Calculated properties

r2SCAN+rVV10 predicts that a single rhodium atom on the (0001) face of hafnium (remark: this method missed its lab check on metal adatoms; the slab's magnetism may be an artefact) has an adsorption energy from the free atom (negative if bound) of -6.766 eV.
r2SCAN+rVV10 gives Ge/MgO(100) (single adatom, bare surface) (remark: not checked against measurements) an adsorption energy from the free atom (negative if bound) of -1.807 eV.
r2SCAN+rVV10 gives a single Ir adatom on monolayer MoSe2 (remark: this method missed its lab check on metal adatoms) an adsorption energy from the free atom (negative if bound) of -2.888 eV.
r2SCAN+rVV10 gives Cu/graphene (single adatom) at 1.5% biaxial tension (remark: this method missed its lab check on metal adatoms) an adsorption energy from the free atom (negative if bound) of -0.671 eV.
RPBE gives a single N adatom on Os(0001) (remark: not checked against measurements) an adsorption energy from the free atom (negative if bound) of -5.806 eV.
rev-vdW-DF2 gives a single Nb adatom on bare TiC(100) (remark: the same calculation in r2SCAN+rVV10 missed its lab check on metal adatoms) an adsorption energy from the free atom (negative if bound) of -5.149 eV.
RPBE gives a single tin atom on the (100) face of platinum (remark: the same calculation in r2SCAN+rVV10 missed its lab check on metal adatoms) an adsorption energy from the free atom (negative if bound) of -5.100 eV.
DFT (PBEsol) predicts that an individual Ni adatom on Mo(110) at +3% (tensile) in-plane biaxial strain (remark: the same calculation in r2SCAN+rVV10 missed its lab check on metal adatoms) has an adsorption energy from the free atom (negative if bound) of -5.239 eV.